DFT results

With r2SCAN+rVV10, we obtain for a pseudomorphic Ru overlayer on Au(100) a misfit strain εm, bcc (100) reference at equal volume per atom (tensile positive) of -3.1 %. With r2SCAN+rVV10, we obtain for the reaction Ge-O + H2O → Ge-OH + H-O of one molecule with one Ge-O bond in amorphous GeO2 (at one 1.75 Å bond picked as typical, with the attacked Ge bonded to 4 O, and the leaving O to 2 Ge at an angle of 132° to the bond, before the molecule comes) (remark: a learned potential made the glass) a Bader charge on the attacked Ge atom of 2.50 e and a net atomic charge of the leaving O from Bader analysis of -1.26 e. With HISS, we obtain for vacant O site near the boundary between non-crystalline Al2O3 and non-crystalline InGa3Zn2O8 (0.8 Å into the amorphous InGa3Zn2O8 from interface 2, total charge 0, reaction: the O vacancy + H2 → 2 H on its cations) (remark: one path at one site in one model; not checked against measurements) an ETS − EFS of 1.61 eV. With PBEsol on rescaled r2SCAN geometries (VASP), we obtain for P_N at the ISF on the (111) plane in AlN (#216) (net charge 0 e) (remark: not checked against measurements) a segregation energy at the site closest to the fault plane (negative = bound) of 0.210 eV and a minimum segregation energy among sites near the fault, negative if attractive of -0.043 eV. With rev-vdW-DF2//r2SCAN+rVV10, we obtain for the reaction YCl3* + NH3(g) → YCl3(NH3)* at a top Y atom (originally bonded to 5 O) on bare bixbyite-type Y2O3(111) (1.94 nm² surface cell) (remark: not checked against measurements; a state may be metastable) a reaction energy of ligand uptake of -0.03 eV. Calculations on Ge–Si bond oxidation in Ge(SiH3)(OH)2-SiH3 (SiGe model cluster) by aqueous HO2⁻ (reactants plus 6 explicit H2O, etchant conc. 1 M, multistep oxidative route) with ωB97M-V/C-PCM//B3LYP-D4 (remark: this method missed its lab check) yield a G_rel of the reactant complex (RC) at 25 °C, with the infinitely separated reactants set to zero of 3.6 kJ/mol, a ΔG_TS1 relative to the sum of the isolated reactants (Si–O bond making, T = 25 °C) of 6.5 kJ/mol, a ΔG of the pre-cleavage intermediate measured from the separated reactants at 25 °C of -4.6 kJ/mol, a Gibbs energy of the second transition state relative to the separated reactants (Ge-O forms, Ge-Si breaks, O-O breaks and H transfer, 25 °C) of 5.7 kJ/mol and a ΔG of the product complex vs. separated reactants (25 °C) of -463.7 kJ/mol. With r2SCAN, we obtain for shear displacement by [10-1] across the (010) plane in ZrSi2 (#63) (glide-plane interlayer distance 1.54 Å, c the shortest and b the longest cell axis) a magnitude of the slip vector of 5.200 angstrom. With ωB97M-V//r2SCAN+rVV10, we obtain for bis(ethylcyclopentadienyl)ruthenium adsorbed on a full inhibitor layer of acetylacetone (enol) (bound by Hacac + NH2* → C5H7O2* + NH3; 3.4 per nm²) on a-Si3N4 with an areal density of 4.3 per nm² for NH2 and 4.3 per nm² for NH (1.16 nm² supercell) (remark: not checked against measurements; one patch of a glass that a learned potential made; the slab has a lower form) a non-dissociative adsorption energy (negative if bound) of -0.89 eV. Calculations on the gas-phase reaction TaCl4(NEt2) → TaCl3(NEt2) + Cl with ωB97M(2)//PBE0-D3(BJ) yield a BDE at 298 K of 367.8 kJ/mol. With ωB97X-D3(BJ), we obtain for the gas-phase addition of BCl3 to WOCl4 to form W(BCl2O)Cl5 a W partial charge in the first reactant (Hirshfeld scheme) of 0.69 e, a length of the reacting B–Cl bond in the second reactant of 1.74 angstrom, a B–Cl Mayer bond order in the second reactant (reacting bond) of 1.33 and a Hirshfeld (stockholder) charge of boron in the second reactant of 0.16 e. Calculations on an ordered monolayer of the alkyne C20H38 (R-C≡CH → RCC* + ½ H2, R = octadecyl) on pristine Mo(110) (3.58 molecules/nm², 1 per cell) with rev-vdW-DF2 (remark: this kind of calculation missed its lab check) yield a molecular layer thickness, taken as the vertical distance from the uncoated surface's top atom to the layer's top atom, H not counted of 16.7 angstrom. With ωB97M-V/SMD//B3LYP-D4, we obtain for the Ge–F cleavage reaction of Ge(OH)3-F with OH⁻ in water (plus 3 explicit H2O, etchant conc. 1 M, proceeding associatively) (remark: this method missed its lab check) an electronic energy change on forming the reactant complex from the isolated reactants of -94.3 kJ/mol, an Eel(TS1) − Eel(separated reactants) for Ge–O bond formation with 2 H transfers of -66.1 kJ/mol, an electronic energy of the adduct intermediate relative to the separated reactants of -136.4 kJ/mol, a ΔE(TS2, Ge–F cleavage) relative to separated reactants of -115.0 kJ/mol and a ΔE_elec of the product complex vs. separated reactants of -127.5 kJ/mol. Calculations on a substitutional iridium impurity (Ir_{Si}) in Si (charge-neutral paramagnetic centers with 1 unpaired electron, N_def = 1×10^20 cm^-3) with HSE06 (partly with r2SCAN force constants) + T-matrix and Boltzmann transport (remark: the same calculation in r2SCAN missed its lab check; leaves out scattering by the defect's spin or reorientation; rough, as its electronic state depends on the k-points) yield a lattice contribution to thermal conductivity at 300 K including boundary scattering with Lb = 20 nm of 12.2 W/mK, a lattice contribution to thermal conductivity at 300 K including boundary scattering with Lb = 100 nm of 21.1 W/mK and a lattice contribution to thermal conductivity at 300 K including boundary scattering with Lb = 1000 nm of 27.5 W/mK. With RPBE//rev-vdW-DF2, we obtain for C2H4_ad → 2 CH2_ad on Al/Co-terminated CoAl(110) (remark: not checked against measurements) a ΔrE for separately adsorbed species of 0.71 eV. Calculations on surface-bound MoO(OH) on (10-11)-oriented hexagonal MoSi2 with silicon termination with rev-vdW-DF2 (remark: this method missed its lab check) yield a formation energy relative to Mo(s), H2O(g) and H2(g) of -1.81 eV. Calculations on dissociative electron ionisation of an isolated WCl2Br2 molecule giving neutral WCl2Br, Br⁺ and 2 outgoing electrons with r2SCAN-D4//ωB97X-D3(BJ) (remark: not checked against measurements) yield a thermochemical threshold Eth(0 K) of 15.26 eV. Calculations on the gas-phase reaction NbF3 → NbF2 + F with r2SCAN-D4//PBE0-D3(BJ) (remark: not checked against measurements; a ground state's spin is unsure) yield a BDE at 298 K of 556.9 kJ/mol. With HISS, we obtain for a Ga dangling bond (backed by three N) with added H near the interface of SiO2 on GaN(1-100) (GaN side of interface 1, d = 0.6 Å) (remark: one site in one model; shallow levels aren't counted; a lower structure may be missing; the passivant doesn't stay bonded at the defect; the defect moves or rebonds away from this site) a thermodynamically stable charge state for EF at the GaN valence band maximum of 2 e and a stable defect charge state at EF = EC of GaN of 0.00 e. Calculations on the gas-phase dissociation AlMe2Ph → AlMePh + CH3 with CCSD(T)//ωB97X-D3(BJ) (remark: not checked against measurements) yield a bond dissociation energy (BDE) at 0 K of 3.58 eV. Calculations on Al on Si's site next to interstitial H in HfSiO4 (I41/amd) (charge 0, C1 symmetry, local vibrational mode: the 3rd highest of 4, a bend or wag of H across its bond to O, in a phonon gap) with r2SCAN yield a mode kinetic energy fraction on the defect H of 0.72, a fraction of the mode's kinetic energy on one O atom 0.98 Å from the defect H atom of 0.14 and a vibration angle of the defect's H atom with respect to the c-axis of 19 °. Calculations on (cyclopentadienyl)tris(dimethylamido)hafnium adsorbed on a full inhibitor layer of pyrrole (bound by pyrrole + OH* → C4H4N* + H2O; 3.3 per nm²) on a-HfO2 slab with 6.7 surface OH per nm² (1.19 nm² supercell) with transition-state theory on ωB97M-V//r2SCAN+rVV10 (remark: not checked against measurements; one patch of a glass that a learned potential made; with estimated vibrations) yield a kB T² d ln k_des/dT for molecular desorption at 250 °C of 1.07 eV, a log10(k_des/s⁻¹) for molecular desorption at 150 °C of 6.4, a log10(k_des/s⁻¹) for molecular desorption at 250 °C of 8.8 and a log10(k_des/s⁻¹) for molecular desorption at 350 °C of 10.5. With ωB97M-V//ωB97X-D3(BJ), we obtain for the gas-phase dissociation BBr3(NCMe)⁺ → BBr3⁺ + MeCN (NCMe: acetonitrile) (remark: not checked against measurements) a ΔE_diss(0 K) of 2.03 eV. With rev-vdW-DF2, we obtain for the band of the O-H stretch of weakly hydrogen-bonded OH bonded to Si (4 modes per cell) on α-cristobalite SiO2(101) with 4.9 single silanols per nm² (1.6 nm² cell) (remark: not checked against measurements) a surface-normal component of the infrared intensity per cell of 68 km/mol. With r2SCAN-D4/SMD//B3LYP-D4 with 12 explicit outer waters, we obtain for aqueous H⁺ dissociation ([WO2(H3SiO4)(OH)(H2O)2] = [WO3(H3SiO4)]⁻ + 2 H2O + H⁺) (ligand, in any protonation state: silicate) (remark: the same calculation in ωB97M-V/SMD missed its lab check; the method's mean absolute error on like measurements is 2.6 log units) an acid dissociation constant (pKa) at 25 °C of 1.1. With r2SCAN-D4//ωB97X-D3(BJ), we obtain for the gas-phase dissociative ionization e⁻ + GaMe(OAc) → Ga(OAc)⁺ + CH3 + 2 e⁻ (remark: not checked against measurements) a thermochemical threshold Eth(0 K) of 9.86 eV. Calculations on a shorted MIM capacitor with W(110) electrodes and a tetragonal (P42/nmc) HfO2(100) dielectric (8 cation planes thick, clamped to the polar phase's lattice, pseudocubic indices, fourfold axis in the plane along the polar phase's long axis, bcc W strained to fit the film, abrupt single-domain model) with TASK on r2SCAN+rVV10 geometries (remark: the same calculation in HSE06 missed its lab check) yield a (φn,top + φn,bottom)/2 of 1.81 eV and a mean Schottky barrier for holes at the two interfaces of 4.17 eV. Calculations on aluminum on an indium site at an I2-type (0001) stacking fault in InN (#186) (net charge 0 e) with r2SCAN yield a QTAIM charge of Al in the site adjacent to the fault plane of 2.48 e, a d_min(Al–X) at the site nearest the fault plane, X = any neighboring atom of 1.939 angstrom, a Bader charge of Al far from the fault of 2.48 e, an Al nearest-neighbour distance far from the fault plane of 1.934 angstrom and a ΔV_rel at a site remote from the fault plane of -12.3 Å^3. With HSE06, we obtain for an In vacancy with added 2 H near the interface of amorphous Al2O3 on amorphous In3GaZn2O8 (2.3 Å into the amorphous In3GaZn2O8 from interface 1) (remark: one site in one model; the glass itself may hold the carrier; this method missed its lab check) a (+2/+1) charge transition level above the a-In3GaZn2O8 VBM of 0.86 eV and a (+1/-1) charge transition level above the a-In3GaZn2O8 VBM of 1.67 eV. With LDA, we obtain for cation-deficient wurtzite Al0.75Sc0.25N with 2.08% of cation sites vacant to compensate O on 6.25% of anion sites (zero stress, one Al35Sc12N45O3 SQS supercell, coherent switching path through the planar layered-hexagonal structure) (remark: not checked against measurements) a switching barrier Eb of 86.4 meV per formula unit and an energy offset of the reversed-polarization state from the starting state, without dopant migration of 9.3 meV per formula unit. Calculations on an O atom (bonded to 3 In; 2.83 Å from the defect) at an O vacancy (charge +2; the missing O was bonded to 3 In; nearest metals In at 2.4 Å, In at 2.6 Å, In at 2.8 Å, In at 3.8 Å and In at 3.9 Å) in a-In2O3 with r2SCAN (remark: such values missed their lab check; a learned potential made the glass) yield a ¹⁷O quadrupole coupling C_Q (eQV_zz/h) of 5.45 MHz and a quadrupole asymmetry parameter η of 0.18. With r2SCAN+rVV10, we obtain for Ba-doped tetragonal (P42/nmc) ZrO2 with Ba on 6.25% of cation sites and compensating vacancies on 3.12% of O sites (0 GPa, Zr30Ba2O62 quasirandom supercell, single configuration) (remark: this method missed its lab check; the tetragonal cell is distorted, and is tetragonal only on average) a mean static k value at fixed strain of 38.5, a minimum principal static dielectric constant (clamped, constant strain) of 26.4, an intermediate principal static κ at fixed strain of 41.3 and a highest principal component of the static clamped-strain permittivity of 47.8. Calculations on thermal ALD of Ru on Ru(10-15) from Ru(EtCp)2, then H2O (doses: 10 Pa for 2 s then 100 Pa for 10 s, with 5 s purges) with a mean-field microkinetic model on optB88-vdW//rev-vdW-DF2 (worse than guessing on published processes) (remark: this model missed its lab check; every site acts as a step edge in the model; the precursor already loosens a ligand as it lands; the model has no sink for the precursor's carbon, so any that stays limits growth) yield a low-temperature edge of the ALD window for temperatures scanned from 50 to 400 °C of 225 °C.